The (010) surface of InGaN2 in Cm (5.1 Å film) was studied in r2SCAN meta-GGA, where its E_vac − E_CBM equals 4.7 eV.

Within r²SCAN+SOC, a Bi_Si center in vanadium disilicide in P3112 (1/18 substitution) is found to have a DOS within ~0.4 eV of EF of 0.446 states/eV per atom.